First-principles data

formula, symmetry, functional, net spin moment [μ_B/atom]
cubic BiXeBr3, I4132, DFT (r2SCAN), 0.00